Crystal  System  Theory  Remark  Isotropic ¹¹⁹Sn hyperfine coupling constant A_iso [MHz]  Anisotropic ¹¹⁹Sn hyperfine coupling constant b (A∥ = a + 2b) [MHz]
cassiterite (tin dioxide)  Zn_Sn center, charge +1, spin 3/2, about Cs symmetry, nucleus: Sn with 6 O at 2.02 to 2.18 Å, 3.7 Å from the atom with the most spin, mean of 2 alike  r2SCAN on HSE06 geometries  a lower, rearranged state exists; the isotropic part lacks core polarization  56.2  1.80